## MAX-phase V2GeC, crystal structure from r2SCAN
PBEsol + Boltzmann transport with a constant mean free path results
remark: the same calculation in r2SCAN missed its lab check; the mean Hall coefficient's sign depends on the scattering that is assumed
ordinary Hall coefficient for B ∥ a and ω_cτ ≪ 1 at 295 K (R_H < 0 for electrons): -2.40 ×10⁻¹⁰ m³/C
low-field ordinary Hall coefficient R_H at 295 K for B ∥ c: 0.427 ×10⁻¹⁰ m³/C
ordinary Hall coefficient R_0 in the weak-field limit at 295 K, averaged over directions (negative for electron-like carriers): -1.46 ×10⁻¹⁰ m³/C

## Pt3Lu5 in P63/mcm, crystal structure from r2SCAN
HSE06 + Boltzmann transport with a constant mean free path results
remark: the same calculation in r2SCAN missed its lab check
apparent carrier concentration from the magnitude of the mean Hall coefficient at 295 K: 11.4 ×10²² cm⁻³
Hall mobility at 295 K divided by the mean free path in nm: 0.308 cm² V⁻¹ s⁻¹

## amorphous In-Ga-Zn oxide (In:Ga:Zn = 3:1:2), Zn atom (bonded to 4 O; 2.38 Å from the defect) at interstitial H (charge -1; as a hydroxyl; nearest metals Zn at 2.4 Å, Zn at 2.4 Å, Zn at 2.6 Å, In at 2.6 Å and In at 2.7 Å)
HSE06 on r2SCAN geometries results
remark: such values missed their lab check; a learned potential made the glass; it may ionize in a larger cell; metals trap two of the electrons, and in HSE06 such forms are almost never as stable as charge +1
C_Q(⁶⁷Zn): 11.4 MHz

## an isolated pair of neutral Ne and Ag atoms, lowest electronic state found, the interaction energy over the bare nuclei's repulsion
scalar-relativistic r2SCAN results
remark: not checked against measurements
screening function at an interatomic distance of 0.5 Å: 0.0689
screening function at an interatomic distance of 0.6 Å: 0.0462
screening function at an interatomic distance of 0.7 Å: 0.0319
screening function at an interatomic distance of 0.8 Å: 0.0225
screening function at an interatomic distance of 0.9 Å: 0.0162
screening function at an interatomic distance of 1 Å: 0.0116

## Σ19 (532)[-111] symmetric tilt grain boundary in rock-salt MgO
PBEsol results
remark: not checked against measurements
grain-boundary energy, γ_GB: 2.520 J/m²

## pair of neutral C and Co atoms in vacuum, spin treatment: unrestricted, state: lowest found
scalar-relativistic r2SCAN results
total spin squared ⟨S²⟩ at an interatomic distance of 0.1 Å: 3.75
total spin squared ⟨S²⟩ at an interatomic distance of 0.125 Å: 3.75
total spin squared ⟨S²⟩ at an interatomic distance of 0.15 Å: 3.75
total spin squared ⟨S²⟩ at an interatomic distance of 0.2 Å: 3.75
total spin squared ⟨S²⟩ at an interatomic distance of 0.25 Å: 0.77
total spin squared ⟨S²⟩ at an interatomic distance of 0.3 Å: 0.77

## H adatom on F-terminated Si(111) (one F per top-layer Si atom), adsorbate surface density 0.87 × 10¹⁸ m⁻²
ωB97M-V//r2SCAN+rVV10 results
remark: not checked against measurements; an idealized termination; a bond of the surface opens
adsorption energy, defined as E(adsorbate/surface) − E(surface) − E(free adsorbate): -0.88 eV
adsorption energy relative to ½ H2: 1.48 eV

## an adlayer of atomic Ti on Si/Ti-terminated Ti5Si3(0001), 1.44 nm² cell
optB88-vdW//rev-vdW-DF2 results
remark: not checked against measurements; its magnetic state may differ from rev-vdW-DF2's
average formation energy per adsorbate at a coverage of 2.8 nm⁻², relative to bulk Ti: 0.00 eV
average formation energy per adsorbate at a coverage of 4.2 nm⁻², relative to bulk Ti: -0.01 eV
average formation energy per adsorbate at a coverage of 15.3 nm⁻², relative to bulk Ti: 0.07 eV
average formation energy per adsorbate at a coverage of 16.0 nm⁻², relative to bulk Ti: 0.06 eV

## Si-terminated MnP-type RhSi(011) with one Si atom replaced by Hf at a depth of 2.6 Å, lattice constants ordered b < a < c
rev-vdW-DF2 results
remark: this method missed its lab check on pure metals; reference state: a whole plane shifted sideways, so it may depend on the slab's size
segregation energy relative to the equivalent site 4.2 Å below the surface (negative if this site is favored): -0.88 eV

## O-transfer step from adsorbed CH3CO to the Mo(111) surface, CH3CO* → CH3C* + O*
RPBE//rev-vdW-DF2 results
forward barrier E_a,fwd, referenced to the adsorbed reactant: 0.64 eV

## beta-Si3N4, Fe interstitial (Fe_i), charge -2, spin 1, about Cs symmetry, nucleus: Si with 4 N at 1.80 to 1.82 Å and 1 Fe at 2.42 Å, 2.42 Å from the atom with the most spin
DD-PBE0 on HSE06 geometries results
atomic spin population (Voronoi partitioning): -0.071 electrons

## gaseous OsBr2⁻, quartet, anion of: osmium dibromide
ωB97X-D3(BJ) results
Hirshfeld charge q(Os): -0.25 e
Hirshfeld charge per Br atom: -0.37 e
net Hirshfeld spin population at the Os site: 2.69
spin population (Hirshfeld) of each bromine atom: 0.15

## Mn substituting for Al at the Σ3 (112)[1-10] symmetric tilt grain boundary in CsCl-type NiAl, solute concentration per unit boundary area: 4.98 nm⁻²
LDA results
magnetic moment of the Mn solute: 3.00 Bohr magnetons

## monoclinic (P21/c) HfO2, clamped to the polar phase's (111) plane at -1% biaxial strain, in its own lowest orientation
PBEsol results
remark: not checked against measurements; the monoclinic phase is strongly distorted
pseudocubic short-axis length: 5.037 Å
second-longest pseudocubic lattice parameter: 5.150 Å
largest of the three pseudocubic cell lengths: 5.362 Å

## calcium- and zirconium-codoped wurtzite AlN, with 8.33% and 8.33% of cation sites occupied, respectively, film orientation (0001), +2% biaxial strain, Al40Ca4Zr4N48 simulation cell, one quasi-random structure
r2SCAN+rVV10 results
cell volume normalised by the number of cation sites: 22.98 Å³
lattice parameter ratio c/a: 1.517
internal parameter u averaged over the cell: 0.3942
σ_in-plane, mean (+ tensile, − compressive): 6.9 GPa

## reaction of H2O2 with SiH2-Si in aqueous solution (Si-Si bond oxidation, (100)-like edge of a Si10 cage cluster capped with H), 3 additional explicit water molecules, 1 M etchant, stepwise oxidation
LC-ωPBE-D3(BJ)/SMD//B3LYP-D4 results
remark: this method missed its lab check; the change with temperature is unreliable; a lower path may exist
decadic logarithm of the Eyring–Polanyi rate per bond in s⁻¹ at 80 °C with etchant at 1 mol dm⁻³: -10.8

## BF(OH2) + F⁻ channel of DEA to gaseous BF2(OH2)
B2GP-PLYP-D3(BJ)//ωB97X-D3(BJ) results
remark: not checked against measurements; a ligand is only loosely held, with no true bond
thermodynamic energy threshold E_thr at 0 K: 1.71 eV

## TiO2 in the amorphous state, one H2O molecule, solute at rest in its lowest-energy site in one amorphous cell, centred 2.32 Å from the nearest atom of the solute-free host, minimum solute–host separation r(H–O) = 1.95 Å
r2SCAN+rVV10 results
remark: a learned potential made the glass; for the intact gas, which may also react with the glass
guest harm. vib. freq. (7th highest, glass fixed): 370 cm-1
guest harm. vib. freq. (8th highest, glass fixed): 310 cm-1
guest harm. vib. freq. (9th highest, glass fixed): 220 cm-1

## formation of TaNI* and HI* from TaNI2* and H* on the nitrogen-terminated (10-11) facet of ε-TaN
harmonic transition-state theory on rev-vdW-DF2 results
remark: this method missed its lab check on barriers; only an estimate, as no saddle converged
log10 of the forward rate coefficient in s⁻¹ per surface site at 200 °C, for unit coverages of the reactants: -13.7
log10 of the forward rate coefficient in s⁻¹ per surface site at 300 °C, for unit coverages of the reactants: -9.1
log10 of the forward rate coefficient in s⁻¹ per surface site at 400 °C, for unit coverages of the reactants: -5.9
log10 of the reverse rate constant in s⁻¹ at 300 °C, per site at unit coverages: 11.0

## bare Cu(111) surface, full inhibitor layer of octylphosphonic acid (bound by OctPO3H2 → PC8H18O3* + ½ H2), lateral cell area 1.48 nm², 5.4 molecules per square nanometre
r2SCAN+rVV10 results
E_vac − E_F: 3.73 eV

## polar orthorhombic (Pca21) Hf0.5Zr0.5O2 with Sr on 3.12% of the cation sites and compensating vacancies on 1.56% of the O sites, (111) film at 0% biaxial strain, one quasi-random Zr16Hf15SrO63 cell, single domain, axis 1 the long one and 3 along the polarization as counted from fluorite
r2SCAN results
remark: not checked against measurements
piezoelectric tensor component e33: -1.32 C/m²
piezoelectric tensor component e31: -1.69 C/m²
piezoelectric tensor component e32: -1.70 C/m²
piezoelectric tensor component e15: -0.29 C/m²
piezoelectric tensor component e24: 0.60 C/m²

## single C-for-Ru substitution in the uppermost atomic plane of Ru(10-11), off-site relaxation of C
r2SCAN+rVV10 on rescaled rev-vdW-DF2 geometries results
remark: the same calculation in rev-vdW-DF2 missed its lab check on pure metals
substitutional incorporation energy (C supplied by gaseous CH4 minus 2 H2, displaced Ru going to crystalline Ru): 2.06 eV
segregation energy relative to the equivalent site 4.4 Å below the surface (negative if this site is favored): -2.73 eV

## amorphous InGaZnO4 of low density (5.24 g/cm³), In atom (with a share of the trapped electrons; neighbours O at 2.10, 2.12, 2.16 and 2.27 Å; nearest metal In at 2.67 Å; 4.92 Å from the defect) at interstitial H (charge -1; as a hydroxyl; nearest metals Ga at 2.6 Å, In at 2.7 Å, In at 2.7 Å, In at 2.9 Å and Zn at 3.0 Å)
HSE06 on r2SCAN geometries results
remark: such values missed their lab check, which had only other elements; a learned potential made the glass; metals trap two of the electrons, and in HSE06 such forms are almost never as stable as charge +1; includes a lasting rearrangement of the glass
QCC C_Q for In-115: -236 MHz
quadrupole asymmetry parameter η: 0.33

## the gas-phase dissociative electron attachment e⁻ + InMe(OH2) → InMe⁻ + H2O
ωB97M-V//ωB97X-D3(BJ) results
remark: not checked against measurements
thermodynamic energy threshold E_thr at 0 K: 0.13 eV